Task: estimate the r²SCAN result for the 12 In atoms in a-In-Zn-O (cation ratio In:Zn = 1:5) (non-defective cell, melt-quench realization 5) (remark: not checked against measurements; a learned potential made the glass).
Answer: std dev of initial-state ΔBE(In 1s) over atomic sites 0.29 eV, most negative deviation of the initial-state indium 1s binding energy from its mean -0.53 eV and highest initial-state In 1s core-level shift (CLS) with respect to the atoms' mean binding energy 0.50 eV

Q: What does dielectric-dependent r2SCAN hybrid on r2SCAN geometries give for Si on C's site at the Si core of the Frank partial of vacancy type in SiC [P63mc] (4H polytype, Burgers vector 1/4[0001], line along ⟨11-20⟩, fault plane (0001), lowest core structure found, one defect per 12.3 Å of line) (remark: the same calculation in r2SCAN missed its lab check in Si; the clean core has a lower form, which was corrected for; the core shifts or is rebuilt, so it depends on the defects' spacing)?
A: The binding energy to the dislocation in charge state 0 (positive = attractive) is 4.19 eV.

Task: estimate the HSE06 result for F in an interstitial position paired with a substitutional Ga impurity at the In site in cubic In<sub>2</sub>O<sub>3</sub> (most stable geometry for each charge state) (remark: the supercell may bias an open shell's anisotropy; not checked against measurements).
Answer: P<sub>min</sub> (q = 0), lowest principal value of the elastic dipole tensor P<sub>ij</sub> (P > 0 for expansion) -4.6 eV, middle principal value of the elastic dipole tensor P<sub>ij</sub> at q = 0 (positive = expands the crystal) -0.4 eV and maximum eigenvalue of the elastic dipole tensor P<sub>ij</sub> for q = 0 (positive = expansive) 4.2 eV

Q: What does ωB97M-V/SMD//B3LYP-D4 give for the aqueous cleavage of the Si-C bond of SiF3-CH=CH2 (a cluster model of a low-k film, as made or after a plasma) by HF (associative pathway, 3 additional explicit waters, etchant concentration 1 mol/L) (remark: this method missed its lab check)?
A: The ΔG(separated reactants → reactant complex) at 25 °C is 32.4 kJ/mol, the G<sub>rel</sub> of the intermediate (adduct, 25 °C, separated reactants as reference) is 13.0 kJ/mol, the G(TS2) − ΣG(isolated reactants) for Si–C breaking with 2 H transfers at 25 °C is 106.6 kJ/mol and the free energy of the product complex with respect to the isolated reactants at 25 °C is -78.4 kJ/mol.

Task: estimate the PBEsol at r2SCAN's lattice result for H in an interstitial position in theta-Al<sub>2</sub>O<sub>3</sub> [C2/m, #12] (charge -1, Cs symmetry, local vibrational mode: the 2nd highest of 3).
Answer: harmonic frequency ω 1732 cm⁻¹

Task: estimate the r²SCAN result for an In atom (with a share of the trapped electrons; neighbours O at 2.14, 2.15 and 2.20 Å; nearest metal Zn at 2.71 Å; 1.45 Å from the defect) at an O vacancy (charge 0; the missing O was bonded to 1 In and 3 Zn; nearest metals In at 1.5 Å, Zn at 1.9 Å, Zn at 2.2 Å, Zn at 2.9 Å and Zn at 3.3 Å) in a-In-Zn-O (cation ratio In:Zn = 1:1) (remark: such values missed their lab check, which had only other elements; a learned potential made the glass).
Answer: ¹¹⁵In quadrupolar coupling constant C_Q -278 MHz and EFG tensor asymmetry 0.80

Q: What does ωB97M-V//ωB97X-D3(BJ) give for Mo(CH<sub>2</sub>CHCH<sub>2</sub>)<sub>4</sub> + BH<sub>3</sub> → MoH(CH<sub>2</sub>CHCH<sub>2</sub>)<sub>3</sub> + BH<sub>2</sub>CH<sub>2</sub>CHCH<sub>2</sub> (gas-phase ligand exchange) (remark: not checked against measurements)?
A: The enthalpy change of the reaction at 298 K is 21.8 kJ/mol, the Δ<sub>r</sub>G(100 °C, 1 bar) is -8.5 kJ/mol, the Δ<sub>r</sub>G(200 °C, 1 bar) is -16.1 kJ/mol, the Δ<sub>r</sub>G(300 °C, 1 bar) is -23.6 kJ/mol and the Δ<sub>r</sub>G(400 °C, 1 bar) is -31.0 kJ/mol.

Q: What does HSE06 give for Ta in an interstitial position in Si<sub>2</sub>CN<sub>4</sub> [Aea2, #41] (each chemical potential set to the energy per atom of the pure element) (remark: a lower state may be missing; a hybrid suits this metal reservoir poorly; not checked against measurements)?
A: The formation energy at the VBM for charge state 0 is 2.44 eV, the formation energy at the VBM for charge state -1 is 5.22 eV and the formation energy at the VBM for charge state -3 is 15.82 eV.

Q: What does r²SCAN give for SnO<sub>2</sub> [P4<sub>2</sub>/mnm, #136] (rutile type, tensile loading in the [110] direction, transverse and shear stresses relaxed)?
A: The smallest Christoffel matrix eigenvalue ρv² over all directions at 7.5% tensile strain is 32.7 GPa.

Q: What does r²SCAN give for B interface diffusion at the Rh(111) ∥ TaN(0001) CSL interface (WC-type TaN, N termination) (periodic interface cell with 16:13 surface cells, 13.9° between the lattices, TaN strain 1.5% × 1.5%) (remark: this method missed its lab check; an idealized interface)?
A: The segregation energy from the Rh lattice interior, most stable bulk site as reference (negative = stable segregation) is -0.24 eV.

Task: estimate the r2SCAN on HSE06 geometries result for Tc on Al's site in wurtzite AlN [P63mc] (charge -1, spin 5/2, about C3v symmetry, nucleus: N with 3 Al at 1.83 to 1.84 Å and 1 Tc at 2.15 Å, 2.15 Å from the atom with the most spin, mean of 3 alike).
Answer: ¹⁴N quadrupole coupling constant e²qQ/h 0.33 MHz and Voronoi spin population of the atom 0.194 electrons

Task: estimate the BEEF-vdW on rev-vdW-DF2 geometries result for an ordered monolayer of the phosphonic acid C18H39O3P (R-PO(OH)2 → RPO3H* + H*, R = octadecyl, H* on a surface anion) on bare tetragonal SrTiO3(001), SrO-ended (remark: not checked against measurements; a small difference, which magnifies errors; at one density or more, protons moved, so the layer isn't quite the equation's product; at one density or more, includes a rearrangement of the surface).
Answer: incremental reaction energy per added molecule (2.20 → 3.30 nm⁻², negative if exothermic) -3.8 eV and incremental reaction energy per added molecule (3.30 → 4.95 nm⁻², negative if exothermic) -2.0 eV